| crystal | space group | system | method | result |
|---|---|---|---|---|
| ReZrNaH₆ | F4̄3m | - | DFT-r2SCAN | formation energy from the elements -0.35 eV per atom |
| CrP₂ | I4/mcm | ISPIN = 1 | DFT-r2SCAN | V/N 12.6 A^3/atom |
| MoBTe₃ | P3̄m1 | - | DFT-HSE06 | computed band gap Eg 1.32 eV |
| Ta₂O₃F₄ | Cmcm | - | DFT-HSE06 | V/N 14.8 A^3/atom |
| CoLiRbH₅ | Pmmm | - | DFT-r2SCAN | ρ_calc 2.85 g/cm3; formation energy with respect to competing phases 103 meV atom⁻¹; cohesive energy of the solid 2.55 eV per atom |
| CaSnSiS4 | P21 | - | r²SCAN+rVV10 | computed Kane energy EP of the lowest direct interband transition 0.87 eV |
| clinopyroxene CaZnGe2O6 | C2/c | - | DFT-r2SCAN | average electron effective mass 0.37 m_e |
| RbAsN2 | I-42d | - | DFT-r2SCAN | magnetic moment per atom 0.00 μB/atom |
| Cs4NaI3 | Pm-3m | - | DFT-r2SCAN | computed direct band gap 1.09 eV |
| IrOsSc₂ | Fm3̄m | - | linear response in PBEsol | λe-ph 0.17 |
| Tl₁₂PdLa₄ | Im3̄m | - | DFT-r2SCAN | V/N 27.7 A^3/atom |
| Li₅OBr₃ | Immm | - | PBE0 | magnetic moment per atom 0.00 μB/atom |